When the (110) surface of BaFe2S3 [Cmcm] (13.6 Å film) is calculated with GGA-PBE (remark: doubtful), the nearest-neighbor distance averaged over all atoms is 2.332 Å, the film thickness measured between the outermost atomic centers is 12.29 Å and the minimum distance between any two atoms is 2.146 Å.

When the (11$\bar{2}$0) surface of WC-type NNb (thickness t = 4.4 Å) is calculated with GGA-PBEsol, the nearest-neighbor distance averaged over all atoms is 2.098 Å, the film thickness measured between the outermost atomic centers is 2.756 Å and the minimum distance between any two atoms is 2.054 Å.

We ran GGA-PBEsol on the (110) surface of CsCl-type MnRh (thickness t = 8.5 Å) and found that its nearest-neighbor distance averaged over all atoms is 2.527 Å, its film thickness measured between the outermost atomic centers is 6.459 Å and its minimum distance between any two atoms is 2.474 Å.

When the (110) surface of Heusler Co$_2$SnTi [Fm$\bar{3}$m, #225] (thickness t = 4.2 Å) is calculated with GGA-PBEsol, the nearest-neighbor distance averaged over all atoms is 2.343 Å, the film thickness measured between the outermost atomic centers is 2.663 Å and the minimum distance between any two atoms is 2.259 Å.

We ran GGA-PBEsol on a (110) film of Li2AgPb (about 9 Å thick, with Sb for the outermost Pb) and found that its nearest-neighbor distance averaged over all atoms is 2.737 Å, its vertical distance between the top and bottom atoms is 7.130 Å and its nearest-neighbour separation between a substitutional atom and the host film is 2.745 Å.

When the (001) surface of clinopyroxene GeMgO$_3$ [C2/c, #15] (thickness t = 7.7 Å) is calculated with GGA-PBE, the nearest-neighbor distance averaged over all atoms is 1.796 Å, the film thickness measured between the outermost atomic centers is 6.483 Å and the minimum distance between any two atoms is 1.689 Å.

When the (010) surface of AlBN$_2$ [Pmc2$_1$, #26] (thickness t = 10.0 Å) is calculated with GGA-PBEsol, the nearest-neighbor distance averaged over all atoms is 1.657 Å, the film thickness measured between the outermost atomic centers is 8.169 Å and the minimum distance between any two atoms is 1.558 Å.

When the (11$\bar{2}$0) surface of CNZr$_2$ [R$\bar{3}$m, #166] (thickness t = 4.9 Å) is calculated with GGA-PBEsol, the nearest-neighbor distance averaged over all atoms is 2.226 Å, the film thickness measured between the outermost atomic centers is 3.246 Å and the minimum distance between any two atoms is 2.200 Å.

We ran GGA-PBEsol on the (10-10) surface of NiAs-type NiTe [P63/mmc] (3.4 Å film) and found that its nearest-neighbor distance averaged over all atoms is 2.576 Å and its film thickness measured between the outermost atomic centers is 1.969 Å.

When the (111) surface of iridium silicide IrSi$_2$ [Fm$\bar{3}$m, #225] (thickness t = 13.1 Å) is calculated with r2SCAN meta-GGA, the nearest-neighbor distance averaged over all atoms is 2.428 Å, the film thickness measured between the outermost atomic centers is 11.12 Å and the minimum distance between any two atoms is 2.414 Å.

We ran GGA-PBEsol on the (110) surface of IrCoCdSi [P4mm] (4.0 Å film) and found that its nearest-neighbor distance averaged over all atoms is 2.401 Å, its film thickness measured between the outermost atomic centers is 2.316 Å and its minimum distance between any two atoms is 2.294 Å.

We ran GGA-PBEsol on the (11$\bar{2}$0) surface of niobium vanadium nitride NbVN$_2$ [P$\bar{6}$m2, #187] (thickness t = 8.6 Å) and found that its nearest-neighbor distance averaged over all atoms is 2.010 Å, its film thickness measured between the outermost atomic centers is 7.151 Å and its minimum distance between any two atoms is 1.885 Å.

We ran GGA-PBEsol on the (010) surface of intermetallic AgInSn [Amm2, #38] (thickness t = 6.9 Å) and found that its nearest-neighbor distance averaged over all atoms is 2.877 Å, its film thickness measured between the outermost atomic centers is 4.967 Å and its minimum distance between any two atoms is 2.826 Å.

When the (010) surface of brookite TiO2 [Pbca] (4.6 Å film) is calculated with GGA-PBEsol, the nearest-neighbor distance averaged over all atoms is 1.824 Å, the film thickness measured between the outermost atomic centers is 3.927 Å and the minimum distance between any two atoms is 1.809 Å.

When a (110)-oriented film of CInNZr (thickness ≈ 9 Å, indices referred to the ordered cell, Al substituted for the outermost In) is calculated with GGA-PBE, the nearest-neighbor distance averaged over all atoms is 2.149 Å, the vertical distance between the top and bottom atoms is 7.006 Å and the nearest-neighbour separation between a substitutional atom and the host film is 2.042 Å.

We ran GGA-PBEsol on the (10$\bar{1}$0) surface of AlCZr$_2$ MAX phase (thickness t = 8.5 Å) and found that its nearest-neighbor distance averaged over all atoms is 2.379 Å, its film thickness measured between the outermost atomic centers is 6.911 Å and its minimum distance between any two atoms is 2.197 Å.

We ran PBE+D3(BJ) on a 2D slab of As$_2$Te$_3$ [C2/m, #12] (2 layers thick) and found that its nearest-neighbor distance averaged over all atoms is 2.740 Å, its vertical distance between the top and bottom atoms is 13.25 Å and its mean spacing of neighbouring layers is 7.052 Å.

We ran GGA-PBEsol on the (100) surface of Ag$_2$GeS$_3$ [Cmc2$_1$, #36] (thickness t = 11.7 Å) and found that its nearest-neighbor distance averaged over all atoms is 2.291 Å, its film thickness measured between the outermost atomic centers is 9.644 Å and its minimum distance between any two atoms is 2.176 Å.

We ran GGA-PBEsol on the (10$\bar{1}$0) surface of CHf$_2$O [R$\bar{3}$m, #166] (thickness t = 3.7 Å) and found that its nearest-neighbor distance averaged over all atoms is 2.091 Å, its film thickness measured between the outermost atomic centers is 3.827 Å and its minimum distance between any two atoms is 1.988 Å.

When a 2D slab of indium telluride In$_2$Te$_5$ [Cmc2$_1$, #36] (1-layer) is calculated with PBE+D3(BJ), the nearest-neighbor distance averaged over all atoms is 2.827 Å, the vertical distance between the top and bottom atoms is 4.168 Å, the lattice constant a is 4.312 Å and the lattice constant b is 16.34 Å.

When the (110) surface of KF [Fm-3m] (9.4 Å film) is calculated with GGA-PBEsol, the nearest-neighbor distance averaged over all atoms is 2.574 Å, the film thickness measured between the outermost atomic centers is 7.335 Å and the minimum distance between any two atoms is 2.549 Å.

When the (001) surface of tantalum boride Ta$_2$B [Pbcn, #60] (thickness t = 11.3 Å) is calculated with GGA-PBEsol, the nearest-neighbor distance averaged over all atoms is 2.193 Å, the film thickness measured between the outermost atomic centers is 9.262 Å and the minimum distance between any two atoms is 2.152 Å.

We ran GGA-PBEsol on the (100) surface of titanium vanadium silicide TiVSi$_2$ [Immm, #71] (thickness t = 6.8 Å) and found that its nearest-neighbor distance averaged over all atoms is 2.498 Å, its film thickness measured between the outermost atomic centers is 5.216 Å and its minimum distance between any two atoms is 2.416 Å.

When the (001) surface of intermetallic W$_2$Mo [Fmmm, #69] (thickness t = 13.4 Å) is calculated with GGA-PBEsol, the nearest-neighbor distance averaged over all atoms is 2.674 Å, the film thickness measured between the outermost atomic centers is 10.96 Å and the minimum distance between any two atoms is 2.650 Å.